Simulation summary

At the r²SCAN with semicore states level, an O atom (bonded to 1 In and 2 Ga at 1.83 to 2.07 Å) in a-InGaZnO4 (cooling rate 270 K/ps) (defect-free, melt-quenched sample 5) (remark: such values missed their lab check; a learned potential made the glass) shows a nuclear quadrupole coupling constant C_Q of ¹⁷O of 4.53 MHz.

At the HSE06 on r²SCAN geometries level, an O atom (bonded to 3 In and 1 Zn; 2.71 Å from the defect) at interstitial H (charge -1; as a hydroxyl; nearest metals Zn at 2.5 Å, In at 2.5 Å, In at 2.5 Å, In at 2.7 Å and Zn at 2.9 Å) in In-Ga-Zn oxide (amorphous, 4:2:3 metal atomic ratio) (remark: such values missed their lab check; a learned potential made the glass; it may ionize in a larger cell; metals trap two of the electrons, and in HSE06 such forms are almost never as stable as charge +1) shows a nuclear quadrupole coupling constant C_Q of ¹⁷O of 2.30 MHz.

At the r2SCAN meta-GGA level, an O atom (bonded to 3 In and 1 Ga at 1.91 to 2.41 Å) in In-Ga-Zn oxide (amorphous, 1:1:2 metal atomic ratio) (defect-free, melt-quenched sample 5) (remark: such values missed their lab check; a learned potential made the glass) shows a nuclear quadrupole coupling constant C_Q of ¹⁷O of 1.69 MHz and an EFG asymmetry parameter η of 0.79.